[RPBE ΔSCF on r2SCAN+rVV10 geometries] bare W(110), surface W atom (bonded to 10 W, and to N and Ta of the adsorbate; 0.1 Å above the adsorbate-free surface's top heavy atom) beside reacted Ta(NMe2)5 (split into C8H24N4Ta (on W) and C2H6N (on W)), coverage 0.88 per nm² (remark: its lab check passed, but had no case like this; other products may be lower): core-level W 4f7/2 binding energy (from the Fermi level, calibrated to one measured line) = 31.17 eV, core-level W 4f7/2 binding-energy shift (relative to the substrate's own line) = -0.22 eV
[LAK ΔSCF on r2SCAN geometries] monoclinic HfO2(010) between W(110) electrodes, mean line of the regular W atoms inside the electrode in a stack (remark: one small model of the interface): core-level W 4f7/2 binding energy (from the Fermi level, calibrated to one measured line) = 31.08 eV